We ran r2SCAN on the (100) face of CuHgSI (Pna2<sub>1</sub>) (slab thickness = 10.6 Å) and found that its surface energy is 0.16 J/m².
We ran PBEsol on the (10-10) face of Pd-Au-Ag compound Pd<sub>3</sub>Au<sub>3</sub>Ag (P6<sub>3</sub>/m) (slab thickness = 12.9 Å) and found that its surface energy is 1.48 J/m².
We ran TM on the (0 0 1) facet of PtCaH₄ (Immm) (10.2 Å thick) (remark: doubtful: it includes the strain energy of another functional's geometry) and found that its surface energy is 0.31 J/m².
We ran r2SCAN on the (11-20) face of BaCu<sub>2</sub>Se<sub>2</sub> (barium copper selenide) (P-3m1) (slab thickness = 10.4 Å) and found that its surface energy is 0.31 J/m².
We ran r2SCAN+rVV10 on the (10-11) face of Mn-Ga compound Mn<sub>3</sub>Ga<sub>4</sub> (R-3m) (slab thickness = 7.1 Å) (remark: doubtful: it includes the strain energy of another functional's geometry) and found that its surface energy is 1.35 J/m².
We ran PBEsol on the (100) face of ScFeSi (scandium iron silicide) (P4/nmm) (slab thickness = 11.7 Å) and found that its surface energy is 2.23 J/m².
We ran EAM (force field) on the (100) face of Fe-Pt-Ni compound FePtNi (C2) (slab thickness = 8.5 Å) and found that its surface energy is 2.28 J/m².
When the (010) face of Ti<sub>2</sub>HfMoC<sub>4</sub> (titanium hafnium molybdenum carbide) (C2/m) (slab thickness = 7.7 Å) is calculated with r2SCAN+SOC (remark: doubtful: it includes the strain energy of another functional's geometry), the surface energy is 3.33 J/m².
When the (100) face of Pd-Au-Ag compound Pd<sub>4</sub>Au<sub>4</sub>Ag (I4/mmm) (slab thickness = 4.2 Å) is calculated with PBEsol, the surface energy is 1.65 J/m².
We ran r2SCAN+SOC on the (010) face of Sc-Pt-Sn compound Sc<sub>2</sub>PtSn (P2<sub>1</sub>/m) (slab thickness = 6.6 Å) (remark: doubtful: it includes the strain energy of another functional's geometry) and found that its surface energy is 1.40 J/m².
We ran vdW-DF-cx on the (10-11) surface of ilmenite-type MgGeO3 (R-3) (4.1 Å film) (remark: doubtful: it includes the strain energy of another functional's geometry) and found that its surface energy is 1.31 J/m².
When the (11-20) surface of YPd2ZnGa2 (P-3m1) (6.4 Å film) is calculated with PET-OMat-S (machine-learned potential), the surface energy is 1.09 J/m².
When the (010) face of In<sub>2</sub>Ga<sub>3</sub>P<sub>2</sub>Sb<sub>3</sub> (Cm) (slab thickness = 6.4 Å) is calculated with r2SCAN+D3(BJ)-ATM, the surface energy is 0.68 J/m².
When the (11-20) face of Ca-Sc-Pt-Ga compound CaScPt<sub>2</sub>Ga<sub>2</sub> (P-3m1) (slab thickness = 6.6 Å) is calculated with HSE06 (remark: doubtful: it includes the strain energy of another functional's geometry), the surface energy is 1.41 J/m².
When the (0001) face of Ru-Rh compound Ru<sub>4</sub>Rh<sub>3</sub> (P6<sub>3</sub>/m) (slab thickness = 10.7 Å) is calculated with MS-B86bl (remark: doubtful: it includes the strain energy of another functional's geometry), the surface energy is 2.64 J/m².
We ran r2SCAN-L on the (101) face of Ta-W compound TaW<sub>6</sub> (I4/mmm) (slab thickness = 9.4 Å) (remark: doubtful: it includes the strain energy of another functional's geometry) and found that its surface energy is 4.01 J/m².
We ran r2SCAN-L on the (100) face of Tl<sub>6</sub>SePo<sub>2</sub> (C2/m) (slab thickness = 8.9 Å) (remark: doubtful: it includes the strain energy of another functional's geometry) and found that its surface energy is 0.13 J/m².
We ran r2SCAN+SOC on the (100) face of Sr-Cu-In compound SrCuIn<sub>3</sub> (I4mm) (slab thickness = 4.5 Å) (remark: doubtful: it includes the strain energy of another functional's geometry) and found that its surface energy is 0.79 J/m².
When the (11-20) surface of SrAl2Ge2O8 (P-3) (8.0 Å film) is calculated with rigid-ion Morse (force field), the surface energy is 1.63 J/m².
When the (010) face of ScBiS<sub>2</sub> (scandium bismuth sulfide) (C2/c) (slab thickness = 9.1 Å) is calculated with PET-OMat-S (machine-learned potential), the surface energy is 0.52 J/m².
We ran HSE06 on the (100) face of V-Pt-Pd compound VPt<sub>2</sub>Pd<sub>6</sub> (Fmmm) (slab thickness = 7.7 Å) (remark: doubtful: it includes the strain energy of another functional's geometry) and found that its surface energy is 1.73 J/m².
We ran HSE06 on the (010) face of SrAuSbTe<sub>3</sub> (P2<sub>1</sub>/m) (slab thickness = 6.6 Å) and found that its surface energy is 0.33 J/m².
We ran HSE06 on the (11-20) surface of MgYAu2Zn2 (P-3m1) (8.9 Å film) (remark: doubtful: it includes the strain energy of another functional's geometry) and found that its surface energy is 1.15 J/m².
When the (110) face of Hf-Zr-Mo-Zn compound HfZrMoZn (F-43m) (slab thickness = 9.3 Å) is calculated with HSE06 (remark: doubtful: it includes the strain energy of another functional's geometry), the surface energy is 1.99 J/m².